{"compound": "orthorhombic Sr4SiGeO8", "space_group": "Cmmm", "method": "rSCAN", "energy of mixing ΔE_mix (reference states: Sr2SiO4 and Sr2GeO4, both in space group I4/mmm) [meV/atom]": -1.589}